DFT results

Formula & Space group & Method & Remark & Result \\
\hline
La2ScZrN4 & P-3m1 & DFT (r2SCAN) & - & G-modulus 105 GPa; elastic modulus (E) 262 GPa \\
monoclinic Mg₂Ni₃O₆(131) surface & C2/m, no. 12 & DFT (r2SCAN) & - & E_surf 1.04 J m⁻² \\
monoclinic BiInSe₂(211̄) surface & P2₁/m, no. 11 & r²SCAN+rVV10 & - & E_surf 0.38 J m⁻² \\
TlBiO3 & Pcca & r²SCAN+rVV10 & - & ρ 9.44 g/cc; energy above the convex hull of competing phases 51 meV atom⁻¹; cohesion energy 3.73 eV per atom \\
monoclinic Mg₂RhAgSb₂(001) surface & P2₁/m, no. 11 & DFT (r2SCAN) & on (001), next to Ag, Mg and Sb & kinetic barrier to dissociation of surface-bound H₂ with the r2SCAN meta-GGA 0.66 eV; r²SCAN barrier height Eb for dissociative chemisorption of gaseous H₂ 0.6 eV; dissociative chemisorption energy of H₂ with fragments on neighbouring sites at the r²SCAN level 0.18 eV; r2SCAN transition-state energy for H₂ dissociation 0.60 eV \\
tetragonal AgCuZnSiTe₄ & I4̄, no. 82 & HSE06+D3 & - & net spin moment 0.00 μ_B/atom \\
orthorhombic MnInO(BO₃) & Pnma, no. 62 & r²SCAN+U & - & ρ 5.15 g/cc; energy above the convex hull of competing phases -2 meV atom⁻¹ \\
cubic MgAuGa & F4̄3m, no. 216 & DFT (r2SCAN) & - & energy above the convex hull of competing phases 21 meV atom⁻¹; density of states at the Fermi energy 0.37 per eV per atom \\